Computed values

- Si(100)-(2×1) with H-Si-Si-H surface dimers, reaction Si-H* + SiCl4 → Si-SiCl3* + HCl (ligand exchange on a hydrogen-ended surface), slab model with a 1.18 nm² lateral cell: HSE06-D3(BJ)//r2SCAN+rVV10 (remark: not checked against measurements) transition-state energy relative to the adsorbed state 1.98 eV, transition-state energy relative to the separated reactants 1.53 eV, activation energy of the reverse reaction starting from the adsorbed products 1.56 eV, Ea,overall incl. desorption (largest energy increase from any state to a later one) 1.98 eV
- a-SiO₂ (4.1 Si-CH₃/nm²), etch step (*O)2Si(CH3)2 + H2O(g) → (*O)Si(CH3)2(OH) + *OH (H2O breaking the Si-O back bond), Si center, neighbors before reaction O (1.64 Å), O (1.65 Å), C (1.84 Å) and C (1.85 Å), scission of the 1.64 Å bond, 1.45 nm² cell: rev-vdW-DF2//r2SCAN+rVV10 (remark: r2SCAN+rVV10 missed its lab check on barriers; a higher saddle may lie on the way; may include the release of crowding strain; one patch of a glass that a learned potential made; one site of one small amorphous model) intrinsic activation barrier (referenced to the adsorbed reactants) 1.43 eV, transition-state energy relative to the separated reactants 1.03 eV, Ea (reverse) 1.41 eV